Simulation summary

1. MoP (P-6m2), dissolved In, rich limits set by the pure elements or spontaneous vacancies, ignoring other compounds: RPBE on r2SCAN geometries (remark: the same calculation in r2SCAN missed its lab check) Q (V_P mechanism, equilibrium, Mo-rich, from the most stable site) 3.32 eV, Q (V_P mechanism, equilibrium, P-rich, from the most stable site) 5.20 eV